Within DFT-r2SCAN, an O atom (bonded to 3 In; 3.17 Å from the defect) at an O vacancy holding two H (charge +2; as one H on metal and a hydroxyl; the missing O was bonded to 2 In and 1 Ga; nearest metals Ga at 1.8 Å, In at 2.1 Å, In at 3.0 Å, Ga at 3.7 Å and Ga at 3.7 Å) in amorphous InGaZnO4 (remark: not checked against measurements; a learned potential made the glass; without the cell's charged background, about 0.2 eV higher per unit of positive charge; with the core hole its sign may differ) is found to have an initial-state O 1s binding-energy shift (relative to its element's mean in the defect-free film) of -0.47 eV and an initial-state O 1s binding-energy shift (relative to the same atom without the defect) of 0.05 eV. Within DFT-r2SCAN, an O atom (bonded to 2 In and 2 Zn; 2.63 Å from the defect) at interstitial H (charge -1; as H on metal; nearest metals Zn at 1.9 Å, In at 2.0 Å, In at 2.2 Å, Zn at 3.2 Å and Ga at 3.3 Å) in amorphous InGaZnO_x (In/Ga/Zn molar ratio 5/1/6) (remark: not checked against measurements; a learned potential made the glass; usually not the lowest form at this charge; without the cell's charged background, about 0.2 eV higher per unit of positive charge; with the core hole its sign may differ) is found to have an initial-state O 1s binding-energy shift (relative to its element's mean in the defect-free film) of 0.04 eV and an initial-state O 1s binding-energy shift (relative to the same atom without the defect) of -0.31 eV. An O atom (bonded to 3 Ga; 2.53 Å from the defect) at an O vacancy holding one H (charge -1; as H on metal; the missing O was bonded to 3 Ga; nearest metals Ga at 1.8 Å, Ga at 1.9 Å, Ga at 2.4 Å, Ga at 3.3 Å and Ga at 3.6 Å) in amorphous Ga2O3 was studied in DFT-r2SCAN (remark: not checked against measurements; a learned potential made the glass; metals trap two of the electrons, and in HSE06 such forms are almost never as stable as charge +1; without the cell's charged background, about 0.2 eV higher per unit of positive charge; with the core hole its sign may differ), where its initial-state O 1s binding-energy shift (relative to its element's mean in the defect-free film) equals 0.11 eV and its initial-state O 1s binding-energy shift (relative to the same atom without the defect) equals 0.13 eV. Within DFT-r2SCAN, an O atom (bonded to 4 In; 3.73 Å from the defect) at an O vacancy (charge 0; the missing O was bonded to 4 In; nearest metals In at 1.8 Å, In at 2.2 Å, In at 2.3 Å, In at 2.5 Å and In at 3.7 Å) in amorphous InGaZnO_x (In/Ga/Zn molar ratio 5/1/3) (remark: not checked against measurements; a learned potential made the glass; with the core hole its sign may differ) is found to have an initial-state O 1s binding-energy shift (relative to its element's mean in the defect-free film) of 0.33 eV and an initial-state O 1s binding-energy shift (relative to the same atom without the defect) of -0.18 eV. Within DFT-r2SCAN, an O atom (neighbours In at 2.05 Å (which has 5 O), In at 2.09 Å (5 O), In at 2.17 Å (6 O); 2.53 Å from the defect) at an O vacancy holding one H (charge +1; as H on metal; the missing O was bonded to 4 In; nearest metals In at 2.1 Å, In at 2.2 Å, In at 2.2 Å, In at 2.4 Å and Zn at 3.5 Å) in amorphous In-Zn-O with In:Zn = 1:1 (remark: not checked against measurements; a learned potential made the glass; without the cell's charged background, about 0.2 eV higher per unit of positive charge; with the core hole its sign may differ) is found to have an initial-state O 1s binding-energy shift (relative to its element's mean in the defect-free film) of -0.09 eV and an initial-state O 1s binding-energy shift (relative to the same atom without the defect) of 0.35 eV. An O atom (bonded to 1 In and 2 Ga; 2.91 Å from the defect) at interstitial H (charge -1; as a hydroxyl; nearest metals Ga at 2.5 Å, In at 2.6 Å, Ga at 2.6 Å, In at 2.8 Å and Ga at 2.9 Å) in amorphous In-Ga-O with In:Ga = 1:2 was studied in DFT-r2SCAN (remark: not checked against measurements; a learned potential made the glass; metals trap two of the electrons, and in HSE06 such forms are almost never as stable as charge +1; includes a lasting rearrangement of the glass; without the cell's charged background, about 0.2 eV higher per unit of positive charge; with the core hole its sign may differ), where its initial-state O 1s binding-energy shift (relative to its element's mean in the defect-free film) equals -0.18 eV and its initial-state O 1s binding-energy shift (relative to the same atom without the defect) equals -0.16 eV. An O atom (bonded to 1 In, 2 Ga and 1 Zn; 2.76 Å from the defect) at an O vacancy holding one H (charge -1; as H on metal; the missing O was bonded to 2 In and 1 Ga; nearest metals In at 1.9 Å, Ga at 2.1 Å, In at 2.3 Å, Zn at 2.7 Å and Zn at 3.2 Å) in amorphous InGaZnO_x (In/Ga/Zn molar ratio 2/1/1) was studied in DFT-r2SCAN (remark: not checked against measurements; a learned potential made the glass; it may ionize in a larger cell; metals trap two of the electrons, and in HSE06 such forms are almost never as stable as charge +1; without the cell's charged background, about 0.2 eV higher per unit of positive charge; with the core hole its sign may differ), where its initial-state O 1s binding-energy shift (relative to its element's mean in the defect-free film) equals 0.74 eV and its initial-state O 1s binding-energy shift (relative to the same atom without the defect) equals 0.05 eV. Within DFT-r2SCAN, an O atom (bonded to 1 In, 1 Ga and 1 Zn; 2.50 Å from the defect) at interstitial H (charge +1; as a hydroxyl; nearest metals Ga at 2.4 Å, Zn at 2.5 Å, Ga at 2.5 Å, Ga at 2.8 Å and In at 2.9 Å) in amorphous InGaZnO_x (In/Ga/Zn molar ratio 2/2/1) (remark: not checked against measurements; a learned potential made the glass; includes a lasting rearrangement of the glass; without the cell's charged background, about 0.2 eV higher per unit of positive charge; with the core hole its sign may differ) is found to have an initial-state O 1s binding-energy shift (relative to its element's mean in the defect-free film) of -0.80 eV and an initial-state O 1s binding-energy shift (relative to the same atom without the defect) of -0.26 eV. Within DFT-r2SCAN, an O atom (bonded to 3 Ga; 3.14 Å from the defect) at an O vacancy (charge +2; the missing O was bonded to 2 Ga and 1 Zn; nearest metals Zn at 2.7 Å, Ga at 2.7 Å, Ga at 3.1 Å, Zn at 3.7 Å and Ga at 3.8 Å) in amorphous Ga-Zn-O with Ga:Zn = 1:1 (remark: not checked against measurements; a learned potential made the glass; without the cell's charged background, about 0.2 eV higher per unit of positive charge; with the core hole its sign may differ) is found to have an initial-state O 1s binding-energy shift (relative to its element's mean in the defect-free film) of 0.18 eV and an initial-state O 1s binding-energy shift (relative to the same atom without the defect) of -0.07 eV. Within DFT-r2SCAN, an O atom (bonded to 1 In, 1 Ga and 2 Zn; 3.96 Å from the defect) at interstitial H (charge +1; as a hydroxyl; nearest metals Zn at 2.5 Å, Zn at 2.5 Å, In at 2.6 Å, Zn at 2.7 Å and In at 2.7 Å) in amorphous InGaZnO_x (In/Ga/Zn molar ratio 1/1/4) (remark: not checked against measurements; a learned potential made the glass; includes a lasting rearrangement of the glass; without the cell's charged background, about 0.2 eV higher per unit of positive charge; with the core hole its sign may differ) is found to have an initial-state O 1s binding-energy shift (relative to its element's mean in the defect-free film) of -0.05 eV and an initial-state O 1s binding-energy shift (relative to the same atom without the defect) of -0.02 eV. An O atom (bonded to 3 In; 3.90 Å from the defect) at an O vacancy holding one H (charge +1; as H on metal; the missing O was bonded to 3 In; nearest metals In at 2.0 Å, In at 2.3 Å, In at 2.4 Å, In at 3.1 Å and In at 3.6 Å) in amorphous In-Ga-Zn oxide (In:Ga:Zn = 10:1:1) was studied in DFT-r2SCAN (remark: not checked against measurements; a learned potential made the glass; without the cell's charged background, about 0.2 eV higher per unit of positive charge; with the core hole its sign may differ), where its initial-state O 1s binding-energy shift (relative to its element's mean in the defect-free film) equals -0.09 eV and its initial-state O 1s binding-energy shift (relative to the same atom without the defect) equals -0.06 eV. Within DFT-r2SCAN, an O atom (bonded to 2 Ga and 1 Zn; 3.22 Å from the defect) at an O vacancy holding two H (charge +2; as one H on metal and a hydroxyl; the missing O was bonded to 1 Ga and 3 Zn; nearest metals Zn at 1.8 Å, Zn at 1.9 Å, Zn at 2.1 Å, Ga at 2.4 Å and In at 3.4 Å) in amorphous In-Ga-Zn oxide (In:Ga:Zn = 1:2:1) (remark: not checked against measurements; a learned potential made the glass; without the cell's charged background, about 0.2 eV higher per unit of positive charge; with the core hole its sign may differ) is found to have an initial-state O 1s binding-energy shift (relative to its element's mean in the defect-free film) of 0.37 eV and an initial-state O 1s binding-energy shift (relative to the same atom without the defect) of 0.01 eV.